First-principles data

## MnP-type WP (space group Pnma), no spin
r²SCAN results
D_calc: 12.27 g/cc
cohesive energy: 6.07 eV/atom
total DOS at the Fermi energy: 0.37 per eV per atom
expt.: WP (MnP-type, Pnma): density = 12.3 g/cm³

## NaBiO3 (space group No. 161)
HSE06 results
calculated Eg^dir: 1.41 eV

## Ba2P (space group No. 164)
r2SCAN+rVV10 results
ΔHf: -1.02 eV/atom

## Ge: the Ge(001) surface with 3 O and 2 H added, structure 20a9ef
r²SCAN results
E − E_start: -0.45 eV

## La2PdAg (space group No. 38)
GGA-PBEsol results
ΔHf: -0.48 eV/atom

## monoclinic RbTaO3 (space group No. 12)
r²SCAN results
STH level depth: 2.12 eV
EST(h⁺): 0.85 eV

## Ba3Gd4O9 (space group No. 146)
r²SCAN results
average volume per atom: 17.7 Å3/atom

## Bi2Ge6O15 (space group No. 176)
r²SCAN results
average volume per atom: 15.3 Å3/atom

## {Y6Ca4Lu2}[Al4Hf4](Al12)O48:Ce
ΔSCF with PBEsol results
energy of the emitted photon: 2.539 eV

## Mg4Te3Se (space group No. 115)
r2SCAN+rVV10 results
magnetic moment per atom: 0.00 μB/atom

## Ti3C2P2 (space group No. 164)
r²SCAN results
average volume per atom: 12.5 Å3/atom

## as-grown diamond (C) with 10^17.3 cm⁻³ Be doping (growth temperature 850 °C)
VASP (PBEsol with hybrid band edges) results
remark: an upper limit
log₁₀ of the charge carried by compensating defects in e per cm³: 12
log10 dopant solubility [cm^-3]: 10.00